Computed values

When a (11-20)-oriented film of In2GaAs3 (thickness ≈ 11 Å, indexed as {110} in the underlying cubic cell, N substituted for the outermost As) is calculated with PBE, the mean distance to the nearest neighbour is 2.345 Å, the height between the outermost atoms is 8.482 Å and the distance from a replaced site to the nearest atom of the rest of the film is 1.906 Å.